Calculated properties

ZnTiBr₆ (R3̄) | DFT-r2SCAN | density: 4.652 g/cm³ | mean distance to the nearest neighbour: 2.533 Å | lattice constant a: 6.468 Å | lattice constant c: 17.52 Å | mean distance from the Br site to its 2 nearest neighbours: 2.573 Å
Ru₂SiGe (P3m1) | DFT-r2SCAN | density: 9.649 g/cm³ | mean distance to the nearest neighbour: 2.537 Å | lattice constant a: 4.182 Å | lattice constant c: 10.32 Å
Y₃Ni₃Sn (Cmcm) | DFT-PBEsol | density: 6.874 g/cm³ | mean distance to the nearest neighbour: 2.616 Å | lattice constant a: 4.114 Å | lattice constant b: 9.802 Å | lattice constant c: 13.46 Å | mean distance from the Ni site to its first shell of neighbours: 2.364 Å
Ag₃NbO₄ (I4̄2m) | DFT-r2SCAN | density: 6.113 g/cm³ | mean distance to the nearest neighbour: 2.036 Å | lattice constant a: 5.087 Å | lattice constant c: 10.09 Å | mean distance from the Ag site to its 4 nearest neighbours: 2.331 Å
TaMoNiAl (F4̄3m), +1.5% [001] uniaxial strain | DFT-r2SCAN | density: 10.20 g/cm³ | mean distance to the nearest neighbour: 2.677 Å | shortest distance from Mo to its first shell of neighbours: 2.677 Å | longest distance from Mo to its first shell of neighbours: 2.677 Å | mean transverse strain: -0.475 %
YGe3 (Cmcm) | DFT-r2SCAN | density: 6.160 g/cm³ | mean distance to the nearest neighbour: 2.606 Å | lattice constant a: 4.022 Å | lattice constant b: 21.11 Å | lattice constant c: 3.897 Å | mean distance from the Y site to its 10 nearest neighbours: 3.043 Å
C4H24Cl2N8NiO8Se4 (P-1) | rVV10 | density: 2.371 g/cm³ | mean distance to the nearest neighbour: 1.270 Å | lattice constant a: 8.111 Å | lattice constant b: 8.820 Å | lattice constant c: 8.910 Å | mean distance from the Se site to its 2 nearest neighbours: 1.659 Å
BaAg₄Se₃ (Cmcm) | DFT-r2SCAN | density: 6.910 g/cm³ | mean distance to the nearest neighbour: 2.720 Å | lattice constant a: 4.486 Å | lattice constant b: 15.26 Å | lattice constant c: 11.32 Å | mean distance from the Ag site to its first shell of neighbours: 2.919 Å
CaNi₂AlSi (I4̄m2) | DFT-r2SCAN | density: 4.492 g/cm³ | mean distance to the nearest neighbour: 2.499 Å | lattice constant a: 3.958 Å | lattice constant c: 10.03 Å | mean distance from the Si site to its 4 nearest neighbours: 2.360 Å
scheelite-type PbWO4 (I41/a) | DFT-PBEsol | density: 8.500 g/cm³ | mean distance to the nearest neighbour: 1.932 Å | lattice constant a: 5.464 Å | lattice constant c: 11.91 Å | mean distance from the Pb site to its 8 nearest neighbours: 2.605 Å; vs measured: density = 8.3 g/cm³ (scheelite, single crystal), a = 5.44, c = 12.01 Å (tetragonal)
Zn5HgSiO8 (Immm) | DFT-r2SCAN | density: 6.993 g/cm³ | mean distance to the nearest neighbour: 1.986 Å | lattice constant a: 5.958 Å | lattice constant b: 6.264 Å | lattice constant c: 8.698 Å | mean distance from the Hg site to its 6 nearest neighbours: 2.303 Å
LiCdBr₃ (C2/m) | r²SCAN+D3(BJ) | density: 4.112 g/cm³ | mean distance to the nearest neighbour: 2.594 Å | lattice constant a: 13.38 Å | lattice constant b: 3.981 Å | lattice constant c: 10.90 Å | β of the conventional cell: 93.03 °
Mg₃AlN₃ (P6₃/mmc) | DFT-PBEsol | density: 2.456 g/cm³ | mean distance to the nearest neighbour: 1.920 Å | lattice constant a: 3.552 Å | lattice constant c: 17.56 Å | mean distance from the Al site to its 2 nearest neighbours: 1.749 Å; vs measured: Mg3AlN3 (hexagonal): density = 2.8 g/cm³
CoAl₂ (Fddd) | DFT-r2SCAN | density: 4.633 g/cm³ | mean distance to the nearest neighbour: 2.404 Å | lattice constant a: 4.661 Å | lattice constant b: 8.683 Å | lattice constant c: 16.00 Å | mean distance from the Al site to its 15 nearest neighbours: 2.859 Å
RaCrS2 (P4/nmm), spins alternating (110) planes | DFT-r2SCAN | density: 5.580 g/cm³ | mean distance to the nearest neighbour: 2.646 Å
Pt₄NiCd (P4/mmm) | DFT-PBEsol | density: 17.80 g/cm³ | mean distance to the nearest neighbour: 2.681 Å | lattice constant a: 2.788 Å | lattice constant c: 11.42 Å | mean distance from the Cd site to its 12 nearest neighbours: 2.838 Å
MgCd₂Hg₂Se₅ (C2/m) | DFT-r2SCAN | density: 7.545 g/cm³ | mean distance to the nearest neighbour: 2.789 Å | lattice constant a: 13.29 Å | lattice constant b: 3.977 Å | lattice constant c: 9.865 Å | β of the conventional cell: 118.1 °
Rb2MnF6 (P63mc), spins alternating (0001) planes | DFT-r2SCAN | density: 3.914 g/cm³ | mean distance to the nearest neighbour: 2.068 Å; vs measured: Rb2MnF6 (hexagonal, K2MnF6 type, P63mc): density = 3.98 g/cm³ (X-ray density)
Zn₈SSe₇ (P3m1) | DFT-HSE06 | density: 5.057 g/cm³ | mean distance to the nearest neighbour: 2.442 Å | lattice constant a: 4.000 Å | lattice constant c: 26.25 Å | mean distance from the Zn site to its 4 nearest neighbours: 2.454 Å
Ag₄HF₃ (Pm3̄m) | DFT-HSE06 | density: 6.885 g/cm³ | mean distance to the nearest neighbour: 2.453 Å | lattice constant a: 4.906 Å | mean distance from the Ag site to its 6 nearest neighbours: 2.453 Å
SbTe (Fm3̄m) | DFT-r2SCAN | density: 6.627 g/cm³ | mean distance to the nearest neighbour: 3.149 Å | lattice constant a: 6.299 Å | mean distance from the Sb site to its 6 nearest neighbours: 3.149 Å
rock-salt yttrium nitride (Fm3̄m) | DFT-r2SCAN | density: 5.823 g/cm³ | mean distance to the nearest neighbour: 2.448 Å | lattice constant a: 4.896 Å | mean distance from the N site to its 6 nearest neighbours: 2.448 Å; vs measured: density = 5.9 g/cm³ (cubic, theoretical density), a = 4.894 Å (B1)
CoRhAl (F4̄3m) | DFT-r2SCAN | density: 6.627 g/cm³ | mean distance to the nearest neighbour: 2.486 Å | lattice constant a: 5.741 Å | mean distance from the Rh site to its 8 nearest neighbours: 2.486 Å
W3MoSi2 (Fmm2) | DFT-r2SCAN | density: 13.48 g/cm³ | mean distance to the nearest neighbour: 2.517 Å | lattice constant a: 4.904 Å | lattice constant b: 8.407 Å | lattice constant c: 8.408 Å | mean distance from the W site to its 15 nearest neighbours: 2.913 Å
InSnAs (I4mm) | DFT-PBEsol | density: 7.219 g/cm³ | mean distance to the nearest neighbour: 2.993 Å | lattice constant a: 3.551 Å | lattice constant c: 11.25 Å | mean distance from the As site to its 12 nearest neighbours: 3.193 Å
Sr2Ir4CuSb3 (P-4m2) | DFT-r2SCAN | density: 10.90 g/cm³ | mean distance to the nearest neighbour: 2.749 Å | lattice constant a: 4.366 Å | mean distance from the Ir site to its first shell of neighbours: 2.617 Å
CdGaPTe (R3m) | DFT-r2SCAN | density: 5.283 g/cm³ | mean distance to the nearest neighbour: 2.530 Å | lattice constant a: 4.134 Å | lattice constant c: 21.70 Å | mean distance from the P site to its 4 nearest neighbours: 2.485 Å
FeCu₃C₆N₆ (P3̄1m), (112̄0)-plane biaxial strain: -1.5% | DFT-PBEsol | density: 2.550 g/cm³ | mean distance to the nearest neighbour: 1.330 Å | shortest distance from Fe to its first shell of neighbours: 1.856 Å | longest distance from Fe to its first shell of neighbours: 1.857 Å
Hg₃BeS₄ (Amm2) | DFT-PBEsol | density: 6.893 g/cm³ | mean distance to the nearest neighbour: 2.329 Å | lattice constant a: 3.940 Å | lattice constant b: 7.954 Å | lattice constant c: 11.36 Å | mean distance from the Be site to its 4 nearest neighbours: 2.207 Å
TiTaO₄ (P2₁/c) | DFT-r2SCAN | density: 7.218 g/cm³ | mean distance to the nearest neighbour: 1.926 Å | lattice constant a: 7.237 Å | lattice constant b: 5.110 Å | lattice constant c: 7.414 Å | β of the conventional cell: 100.7 °
Nb₄SiC₃ MAX phase | DFT-r2SCAN | density: 7.193 g/cm³ | mean distance to the nearest neighbour: 2.270 Å | lattice constant a: 3.189 Å | lattice constant c: 22.84 Å | mean distance from the Si site to its 12 nearest neighbours: 2.931 Å
RuGe₂ (Cmce) | DFT-PBEsol | density: 8.547 g/cm³ | mean distance to the nearest neighbour: 2.514 Å | lattice constant a: 11.64 Å | lattice constant b: 5.703 Å | lattice constant c: 5.766 Å | mean distance from the Ru site to its 9 nearest neighbours: 2.578 Å